## TiZrAs₂Te₂ (space group Imm2)
DFT (r2SCAN) results
cell parameter a: 3.668 Å
length of lattice vector b: 5.350 Å
lattice constant c: 13.28 Å

## 4H-SnS2 (space group P63mc), Pt substituting for Sn, 1 in 8
r2SCAN+rVV10 results
cell parameter a: 3.644 Å
average nearest-neighbor distance at the 6-coordinate dopant site: 2.405 Å
volumetric strain based on volume per atom: -1.929 %

## Ga2Al3P5 (space group C2), Si substituting for Al (site 2 of 2), 1 in 9
DFT (r2SCAN) results
cell parameter a: 12.18 Å
length of lattice vector b: 5.468 Å
lattice constant c: 8.613 Å
average nearest-neighbor distance at the 4-coordinate dopant site: 2.278 Å
volumetric strain based on volume per atom: -1.132 %

## AlIn₂P₃ (space group C2), ruthenium-for-indium substitution (Ru_In) (site 2 of 3), substitution level 1/16
DFT (r2SCAN) results
cell parameter a: 5.719 Å
length of lattice vector b: 17.28 Å
lattice constant c: 5.713 Å
average nearest-neighbor distance at the 4-coordinate dopant site: 2.296 Å
volumetric strain based on volume per atom: -1.351 %

## Ru₃Sc₄Si, (110)-cut slab, thickness: approx. 9 Å, indexing: ordered cell
DFT (PBEsol) results
cell parameter a: 4.575 Å
length of lattice vector b: 12.35 Å
average nearest-neighbor distance: 2.654 Å
thickness t measured between outermost atomic centres: 7.279 Å

## 2H-Ag, substitutional molybdenum impurity (Mo_Ag), substitution level 1/36
DFT (r2SCAN) results
cell parameter a: 2.909 Å
lattice constant c: 4.748 Å
average nearest-neighbor distance at the 12-coordinate dopant site: 2.917 Å
volumetric strain based on volume per atom: 0.287 %

## AlGa₃In₄Se₈ (space group P4̄2m)
DFT (r2SCAN) results
cell parameter a: 8.240 Å
lattice constant c: 6.082 Å

## FeSeS (space group P21/c), P substituting for S, 1 in 8
DFT (r2SCAN) results
cell parameter a: 5.793 Å
length of lattice vector b: 5.597 Å
lattice constant c: 5.780 Å
average nearest-neighbor distance at the 4-coordinate dopant site: 2.257 Å
volumetric strain based on volume per atom: 0.125 %

## Ca3MnGa3Ge2 (space group P-62m)
DFT (r2SCAN) results
cell parameter a: 7.035 Å
lattice constant c: 4.344 Å
theoretical density: 4.724 g cm⁻³
average nearest-neighbor distance: 2.828 Å
min. internuclear distance: 2.734 Å

## Pt₇Rh₄Ru (space group P3̄m1), copper-for-platinum substitution (Cu_Pt) (site 1 of 4), x_Cu = 3.57%
DFT (r2SCAN) results
cell parameter a: 2.740 Å
lattice constant c: 26.88 Å
average nearest-neighbor distance at the 12-coordinate dopant site: 2.713 Å
volumetric strain based on volume per atom: -0.431 %

## WBaO₄ (space group C2/c), tin-for-tungsten substitution (Sn_W), substitution level 1/4
DFT (r2SCAN) results
cell parameter a: 8.182 Å
length of lattice vector b: 12.37 Å
lattice constant c: 5.905 Å
average nearest-neighbor distance at the 4-coordinate dopant site: 2.009 Å
volumetric strain based on volume per atom: -1.012 %

## AlZnAg₂Y₄ (space group R3̄m)
DFT (r2SCAN) results
cell parameter a: 5.120 Å
lattice constant c: 25.05 Å
theoretical density: 5.815 g cm⁻³
average nearest-neighbor distance: 3.103 Å
min. internuclear distance: 3.079 Å

## L12 SnPd₃ (space group Pm3̄m), rhodium-for-tin substitution (Rh_Sn), substitution level 1/8
DFT (r2SCAN) results
cell parameter a: 3.993 Å
average nearest-neighbor distance at the 12-coordinate dopant site: 2.808 Å
volumetric strain based on volume per atom: -1.127 %

## Ca2ZrPt3Ge4 (space group P-4m2), As substituting for Ge (site 2 of 3), 25% As
DFT (r2SCAN) results
cell parameter a: 4.259 Å
lattice constant c: 10.97 Å
average nearest-neighbor distance at the 4-coordinate dopant site: 2.512 Å
volumetric strain based on volume per atom: 1.121 %

## MnLa₂BaS₅ (space group I4/mcm), lutetium-for-lanthanum substitution (Lu_La), substitution level 1/8
DFT (PBEsol) results
remark: not the ground state
cell parameter a: 7.843 Å
lattice constant c: 13.47 Å
average nearest-neighbor distance at the 8-coordinate dopant site: 2.876 Å
volumetric strain based on volume per atom: -1.299 %

## AlZr₂Sc (space group P4/mmm)
DFT (PBEsol) results
cell parameter a: 4.325 Å
lattice constant c: 4.333 Å